First-principles data

With RPBE//r2SCAN+rVV10, we obtain for the reaction Zr(CO)2* + 4 F* → Zr vacancy + ZrF4(CO)2(g) at a top Zr atom (originally bonded to 6 F) on amorphous ZrF4 (1.39 nm² cell) (remark: not checked against measurements; one site of one small amorphous model) an energy to desorb the etch product of 0.89 eV.

With hybrid DFT (HSE06), we obtain for C incorporated on the Al sublattice in alpha-Al2O3 (R-3c, no. 167) (M_tot = 1 μ_B at q = +2, M_tot = 0 μ_B at q = +1) a ΔQ (+2/+1) of 1.57 amu^½ Å and a largest atomic displacement between the +2 and +1 charge states of 0.15 Å.